First-principles data

reaction Ni(CH2CHCH2)* → Ni* + CH2CHCH2* on Ni-terminated δ-Ni2Si(100) (axes b < a < c) / harmonic transition-state theory on optB88-vdW//rev-vdW-DF2 (remark: the same calculation in rev-vdW-DF2 missed its lab check on barriers; the saddle has no imaginary mode on a rigid slab) / log10 of the forward rate constant in s⁻¹ at 200 °C 10.9 / log10 of the forward rate constant in s⁻¹ at 300 °C 11.3 / log10 of the forward rate constant in s⁻¹ at 400 °C 11.5 / log₁₀(k_−1/s⁻¹), reverse step, per site with θ = 1 for each reacting adsorbate, T = 300 °C 10.4
the reaction CH3C(CH2)NH* → CH3C(CH2)N* + H* on Cu(111) / r2SCAN+rVV10//rev-vdW-DF2 (remark: not checked against measurements) / reaction energy relative to isolated adsorbed species, without coadsorbate interactions 0.40 eV
amorphous In-Ga-Zn oxide (In:Ga:Zn = 1:1:2), In atom (bonded to 5 O; to 6 O without the defect; 3.92 Å from the defect) at interstitial H (charge -1; as H on metal; nearest metals Ga at 1.6 Å, Zn at 2.1 Å, Zn at 3.0 Å, In at 3.2 Å and Zn at 3.3 Å) / r2SCAN (remark: not checked against measurements; a learned potential made the glass; usually not the lowest form at this charge; includes a lasting rearrangement of the glass; without the cell's charged background, about 0.2 eV higher per unit of positive charge; with the core hole its sign may differ) / In 1s BE shift (initial state only) vs. mean In BE of the defect-free film 0.27 eV / initial-state chemical shift of the In 1s XPS binding energy from the same atom's defect-free value 0.54 eV
amorphous indium gallium zinc oxide with an atomic ratio of In:Ga:Zn = 4:2:3, Zn atom (bonded to 4 O; to 5 O without the defect; 2.25 Å from the defect) at an O vacancy holding one H (charge +1; as H on metal; the missing O was bonded to 2 In and 2 Zn; nearest metals In at 2.0 Å, Zn at 2.2 Å, In at 2.3 Å, Zn at 2.6 Å and In at 3.4 Å) / HSE06 on r2SCAN geometries (remark: such values missed their lab check; a learned potential made the glass; the sign means little, as η is near 1) / QCC C_Q for Zn-67 -12.5 MHz
amorphous gallium zinc oxide with an atomic Ga:Zn ratio of 1:5, Zn atom (neighbours O at 1.90, 1.93 and 2.00 Å; nearest metal Zn at 2.62 Å; 1.88 Å from the defect) at an O vacancy holding one H (charge 0; as H on metal; the missing O was bonded to 4 Zn; nearest metals Zn at 1.9 Å, Zn at 1.9 Å, Zn at 1.9 Å, Zn at 2.7 Å and Zn at 2.9 Å) / r2SCAN (remark: a learned potential made the glass; it may ionize in a larger cell; this form is never the stable one in HSE06) / s-projected atomic spin population (PAW sphere) 0.049 electrons / p component of the local spin magnetization in the PAW sphere 0.050 electrons / d-projected spin population within the atomic PAW sphere 0.014 electrons
clean (0001) surface of ruthenium, reaction RuCp2 → C10H9Ru* + H* (by C-H scission; RuCp2 = bis(cyclopentadienyl)ruthenium) at a full inhibitor layer of bis(dimethylamino)dimethylsilane (bound by SiMe2(NMe2)2 → SiC6H17N2* + ½ H2; 1.9 per nm²), less one molecule per cell,, in-plane cell area 1.57 nm², pressure of the gas 10 Pa / transition-state theory on optB88-vdW//r2SCAN+rVV10 (remark: not checked against measurements; assumes that the H is carried off; from a constrained structure, not a true saddle; the top may be a constrained point on the way into the layer; with estimated vibrations) / log10 of net reaction events per site per second at 150 °C, disregarding competing reactions 4.2 / log10 of net reaction events per site per second at 250 °C, disregarding competing reactions 4.2 / log10 of net reaction events per site per second at 350 °C, disregarding competing reactions 4.0
amorphous Si3N4 with 4.3 NH2 and 4.3 NH per 100 Å² of surface, bis(cyclopentadienyl)dimethylhafnium adsorbed, in-plane cell area 1.16 nm², pressure of the gas 10 Pa / transition-state theory on HSE06-D3(BJ)//r2SCAN+rVV10 (remark: not checked against measurements; one patch of a glass that a learned potential made; the slab has a lower form) / log₁₀ of the equilibrium fractional surface coverage of the undissociated molecule at 250 °C, reactions excluded -5.2
β-gallium sesquioxide, substitutional Fe impurity at the Ga site, ground-state configuration in each charge state / HSE06 (remark: the supercell may bias an open shell's anisotropy; not checked against measurements) / P_min (q = 0), lowest principal value of the elastic dipole tensor Pij (P > 0 for expansion) 1.9 eV / P2 (q = 0), elastic dipole tensor eigenvalue with P1 ≤ P2 ≤ P3 (positive for expansion) 2.1 eV / P1 in the 0 charge state (elastic dipole principal values ordered P1 ≥ P2 ≥ P3, positive for dilatation of the crystal) 2.1 eV